orthorhombic Ba2ZrTiO6 (Pmm2), ε_[001] = +1.5%, uniaxial
functional: DFT (r2SCAN)
mean electron effective mass: 0.83 electron masses

trigonal CaMg2Bi2 (P-3m1), +3% axial strain along [0001] at fixed cross-section
functional: DFT (LDA)
mean electron effective mass: 0.04 electron masses

rhombohedral KBiO2 (R-3m)
functional: PBE+D3
mean electron effective mass: 0.35 electron masses

hexagonal Ge2Sb2Te5 (P-3m1), +2% uniaxial strain along [11-20], other dimensions held
functional: rev-vdW-DF2
remark: doubtful: the gap is so narrow that the bands may be inverted
mean electron effective mass: 0.10 electron masses

hexagonal PbFCl (P63/mmc)
functional: SCAN
remark: doubtful
mean electron effective mass: 0.42 electron masses

orthorhombic Nb2O5 (Cmmm), ε_[001] = -1%, uniaxial
functional: DFT (r2SCAN)
remark: doubtful
mean electron effective mass: 0.41 electron masses
experiment: Nb2O5 (α): electron mass 4 m_e (oxygen-deficient, n-type, Seebeck effect)

trigonal ZnMgSeTe (P3m1)
functional: RPBE
mean electron effective mass: 0.12 electron masses

hexagonal ordered In0.5Ga0.5S (P-6m2)
functional: DFT (r2SCAN)
mean electron effective mass: 0.19 electron masses

ordered Mo0.25W0.75Se2, 2D sheet
functional: LAK
mean electron effective mass: 0.37 electron masses

Pb2SSe (R3m)
functional: DFT (LDA)
mean electron effective mass: 0.34 electron masses

Li2ZnSnSe4 (I-4), +2% biaxial strain in the (001) plane, other dimensions held
functional: optB88-vdW
mean electron effective mass: 0.25 electron masses

Hf2ZrTiO8 (C222), +3% biaxial strain in the (001) plane
functional: rev-vdW-DF2
remark: doubtful
mean electron effective mass: 0.96 electron masses

InAlN2 (P-6m2), at 16 GPa
functional: DFT (r2SCAN)
mean electron effective mass: 0.20 electron masses

tetragonal NbNO (I41md), under an applied pressure of 4 GPa
functional: DFT-PBE
mean electron effective mass: 0.37 electron masses

orthorhombic ordered Ga0.2Al0.8P (Imm2), +1% axial strain along [010] at fixed cross-section
functional: DFT (LDA)
remark: doubtful
mean electron effective mass: 0.33 electron masses

Sc2GaAl2N5 (R-3m), on the lattice of Sc2InAl2N5
functional: DFT (r2SCAN)
mean electron effective mass: 0.44 electron masses

orthorhombic ordered In0.75Ga0.25P (Pmm2), ε_biax = +1.5% in the (001) plane
functional: DFT (r2SCAN)
mean electron effective mass: 0.09 electron masses

RbBiSe2 (R-3m)
functional: DFT-PBE
mean electron effective mass: 0.18 electron masses

tetragonal LiLaSb2O7 (I-4m2), (001) in-plane biaxial strain of -4.5%, no out-of-plane cell relaxation
functional: DFT (LDA)
mean electron effective mass: 0.30 electron masses

rhombohedral ordered In0.4Al0.6N (R-3m), ε_biax = +2.4% in the (0001) plane
functional: DFT-PBE
mean electron effective mass: 0.18 electron masses

monoclinic ordered Sn1.5Ge1.5N4 (C2)
functional: DFT (r2SCAN)
mean electron effective mass: 0.14 electron masses

α-PbO2-type GeO2
functional: DFT-PBE
mean electron effective mass: 0.19 electron masses

MnSbS3 (R-3), -1.6% biaxial strain in the (0001) plane
functional: vdW-DF-C09
mean electron effective mass: 0.80 electron masses

Ga3AlN4 (Pm), at 16 GPa
functional: DFT-PBE
mean electron effective mass: 0.25 electron masses

phenacite-type Ge3N4, ε_biax = +1.2% in the (0001) plane
functional: DFT-PBEsol
mean electron effective mass: 0.23 electron masses

SnO, 2D sheet, in the PbO lattice
functional: DFT (r2SCAN)
mean electron effective mass: 0.51 electron masses

YScGaN3 (I4mm)
functional: r2SCAN+rVV10
mean electron effective mass: 0.21 electron masses

monoclinic ordered GeS0.5Te0.5 (Cm), ε_biax = +1% in the (001) plane
functional: GLLB-SC
mean electron effective mass: 0.25 electron masses

trigonal ordered Mg0.5Zn0.5O (P3m1)
functional: DFT-PBEsol
mean electron effective mass: 0.25 electron masses

HfSn2GeO8 (Pmmm)
functional: DFT-PBEsol
mean electron effective mass: 0.24 electron masses

tetragonal ordered Sn0.25Si0.75O2 (P-4m2)
functional: DFT (r2SCAN)
mean electron effective mass: 0.75 electron masses

rhombohedral ScInAl2O6 (R3), ε_[0001] = -3%, uniaxial
functional: WC
mean electron effective mass: 0.40 electron masses